Calculated properties

Within PBEsol, InBN2 (P-4m2) is found to have a stiffness matrix element C13 of 154.6 GPa, a stiffness matrix element C33 of 428.4 GPa, a stiffness matrix element C44 of 119.0 GPa, a ν_H of 0.278, a polycrystalline P-wave velocity of 7.600 km s⁻¹ and a polycrystalline shear wave velocity of 4.212 km s⁻¹.
TiSiC2 (P-4m2) was studied in PBEsol, where its stiffness matrix element C13 equals 138.9 GPa, its stiffness matrix element C33 equals 301.4 GPa, its stiffness matrix element C44 equals 47.08 GPa, its ν_H equals 0.364, its polycrystalline P-wave velocity equals 8.629 km s⁻¹ and its polycrystalline shear wave velocity equals 3.993 km s⁻¹.
Within PBEsol, the Mo-Rh-Ni compound Mo2Rh3Ni (P-6m2) is found to have a stiffness matrix element C13 of 165.1 GPa, a stiffness matrix element C33 of 476.3 GPa, a stiffness matrix element C44 of 108.2 GPa, a maximum spin magnetic moment on a single atom of 0.284 μ_B, a ν_H of 0.315 and a polycrystalline P-wave velocity of 6.065 km s⁻¹.
Within rVV10, NbMo3Se2Te6 (P3m1) is found to have a stiffness matrix element C13 of 13.96 GPa, a stiffness matrix element C33 of 51.00 GPa, a stiffness matrix element C44 of 13.20 GPa, a maximum spin magnetic moment on a single atom of 0.317 μ_B and a ν_H of 0.248.
Within N12, CaIrB (calcium iridium boride) (P-6m2) is found to have a stiffness matrix element C13 of 58.84 GPa, a stiffness matrix element C33 of 142.3 GPa, a stiffness matrix element C44 of 36.11 GPa, an isotropically averaged Drude plasma energy of 5.064 eV, a basal-plane Drude plasma energy ħω_p of 5.882 eV and a ρ_0λ averaged over transport directions of 14.39 10⁻¹⁶ Ω m².
Ti3CoRh2 (P4/mmm) was studied in PBEsol, where its stiffness matrix element C13 equals 167.1 GPa, its stiffness matrix element C33 equals 264.3 GPa, its stiffness matrix element C44 equals 60.72 GPa, its maximum spin magnetic moment on a single atom equals 0.640 μ_B, its ν_H equals 0.364 and its polycrystalline P-wave velocity equals 5.841 km s⁻¹.
Zn2GeSiN4 (I-42m) was studied in PBEsol, where its stiffness matrix element C13 equals 150.6 GPa, its stiffness matrix element C33 equals 296.6 GPa, its stiffness matrix element C44 equals 139.9 GPa, its ν_H equals 0.274, its polycrystalline P-wave velocity equals 7.851 km s⁻¹ and its polycrystalline shear wave velocity equals 4.383 km s⁻¹.
Be4CdZn3Se8 (beryllium cadmium zinc selenide) (P3m1) was studied in PBEsol, where its stiffness matrix element C13 equals 37.84 GPa, its stiffness matrix element C33 equals 153.2 GPa, its stiffness matrix element C44 equals 27.67 GPa, its ν_H equals 0.289, its polycrystalline P-wave velocity equals 4.719 km s⁻¹ and its polycrystalline shear wave velocity equals 2.570 km s⁻¹.
Ge2BiNbO6 (R3) was studied in rVV10, where its stiffness matrix element C13 equals 24.86 GPa, its stiffness matrix element C33 equals 25.68 GPa, its stiffness matrix element C44 equals 12.57 GPa and its ν_H equals 0.294.
BiSeI (P63mc) was studied in rVV10, where its stiffness matrix element C13 equals 14.70 GPa, its stiffness matrix element C33 equals 31.14 GPa, its stiffness matrix element C44 equals 9.97 GPa and its ν_H equals 0.292.
Within BLYP+D4+SOC, FrLi3S2 (francium lithium sulfide) (P-3m1) is found to have a stiffness matrix element C13 of 6.31 GPa, a stiffness matrix element C33 of 8.06 GPa, a stiffness matrix element C44 of 6.21 GPa, a ν_H of 0.284, a polycrystalline P-wave velocity of 2.312 km s⁻¹ and a polycrystalline shear wave velocity of 1.270 km s⁻¹.
Within PBEsol, TlGeSbCl6 (P312) is found to have a stiffness matrix element C13 of 13.10 GPa, a stiffness matrix element C33 of 15.33 GPa, a stiffness matrix element C44 of 7.39 GPa, a ν_H of 0.363, a polycrystalline P-wave velocity of 2.545 km s⁻¹ and a polycrystalline shear wave velocity of 1.181 km s⁻¹.
Within PBEsol, In5P4Sb (I-4) is found to have a stiffness matrix element C13 of 47.97 GPa, a stiffness matrix element C33 of 86.88 GPa, a stiffness matrix element C44 of 39.04 GPa, a ν_H of 0.292, a Vickers hardness (empirical model) of 4.443 GPa and a polycrystalline P-wave velocity of 4.452 km s⁻¹.
Within PBEsol, Ti4CrC4 (I4/m) is found to have a stiffness matrix element C13 of 84.41 GPa, a stiffness matrix element C33 of 509.2 GPa, a stiffness matrix element C44 of 129.5 GPa, a maximum spin magnetic moment on a single atom of 1.441 μ_B, a ν_H of 0.201 and a polycrystalline P-wave velocity of 9.085 km s⁻¹.
Within PBEsol, the Cr-Ni-Ag compound CrNi2Ag (P4/mmm) is found to have a stiffness matrix element C13 of 153.0 GPa, a stiffness matrix element C33 of 261.1 GPa, a stiffness matrix element C44 of 97.71 GPa, a ν_H of 0.321, a polycrystalline P-wave velocity of 5.674 km s⁻¹ and a polycrystalline shear wave velocity of 2.915 km s⁻¹.
Within PBEsol, the Pt-Ag compound PtAg3 (P4/mmm) is found to have a stiffness matrix element C13 of 131.4 GPa, a stiffness matrix element C33 of 177.5 GPa, a stiffness matrix element C44 of 61.05 GPa, a ν_H of 0.368, a polycrystalline P-wave velocity of 3.947 km s⁻¹ and a polycrystalline shear wave velocity of 1.803 km s⁻¹.